DFT results

bare AlN(11-20), neutral Sc atom on Al's site, simulation cell of area 1.07 nm² | HSE06-D3(BJ)//r2SCAN+rVV10 (remark: its k-points omit Γ, so the gap may be too wide) | computed gap of the thin slab including surface states, with Sc in the top atomic layer: 4.39 eV | HOMO energy of the slab with Sc in the top atomic layer vs. vacuum: -6.07 eV | E_LUMO − E_vac of the slab with Sc in the topmost atomic layer: -1.68 eV | computed gap of the thin slab with its surface states with Sc in the second atomic layer: 4.70 eV | highest occupied level of the slab with Sc in the second atomic layer, relative to vacuum: -6.60 eV | LUMO of the slab with Sc in the second atomic layer vs. vacuum: -1.90 eV
one sulfur atom incorporated substitutionally on the tantalum sublattice 0.9 Å beneath the epsilon-TaN(10-11) surface terminated by nitrogen, S moves off-site on relaxation | RPBE on rescaled rev-vdW-DF2 geometries (remark: the same calculation in rev-vdW-DF2 missed its lab check on pure metals; metastable, as the impurity lies over 1 eV lower away from the site) | reaction energy for substituting S for Ta, consuming H2S(g) and releasing H2(g) and Ta(s): 2.33 eV | E_seg (vs. equivalent site 3.3 Å deep, negative when this site is preferred): -3.06 eV
α-cristobalite SiO2(101) surface with 4.9 single silanol groups per nm², band of the O-H stretch of weakly hydrogen-bonded OH bonded to Si (one mode per cell) at the reacting site before the step O-Hf(C5H5)(OH)2* + H2O → O-Hf(OH)3* + CpH (earlier: HfCp(NMe2)3 binds at O-H and loses NMe2 as HNMe2, then H2O replaces the grafted group's NMe2 with OH, releasing HNMe2 (twice)), simulation cell of 1.6 nm² | GGA-PBEsol (remark: such values missed their lab check in r2SCAN+rVV10) | harmonic frequency: 3464 cm^-1
bare GaP(110), etch step CCl4(g) → CCl3 (near the surface, with no covalent bond to it) + Cl (on 1 Ga) (CCl4 breaking its C-Cl bond), 1.25 nm² cell | rev-vdW-DF2//r2SCAN+rVV10 (remark: not checked against measurements) | ΔE‡ relative to the adsorbed state: 0.44 eV | transition-state energy relative to the separated reactants: 0.02 eV | backward reaction barrier: 0.03 eV | effective activation energy E_a,eff (largest uphill climb from any state to a later one): 0.44 eV